Q: What does PBE+D3(BJ) give for NaSbTe2 (R-3m) (under uniaxial strain of +3.6% in the [0001] direction, other dimensions fixed) (remark: doubtful)?
A: The reciprocal of the direction-averaged inverse hole effective mass is 0.549 m_0.

Task: estimate the PBE+D3 result for AlGa3O6 (R3) (biaxially strained by -2% in the (0001) plane).
Answer: reciprocal of the direction-averaged inverse hole effective mass 1.368 m_0, energy difference ΔE with respect to the unstrained lattice 11.81 meV/atom and average in-plane stress (σ_xx + σ_yy)/2 (tensile > 0) -10.04 GPa

Q: What does DFT-PBEsol give for NaBiS2 (I41/amd) (-2% biaxial strain in the (001) plane)?
A: The reciprocal of the direction-averaged inverse hole effective mass is 0.101 m_0, the energy difference ΔE with respect to the unstrained lattice is 10.47 meV/atom and the average in-plane stress (σ_xx + σ_yy)/2 (tensile > 0) is -3.701 GPa.

Q: What does PW91 give for Au2BiAsO8 (C2) (under uniaxial strain of +3% in the [100] direction, other dimensions fixed) (remark: doubtful)?
A: The reciprocal of the direction-averaged inverse hole effective mass is 4.642 m_0.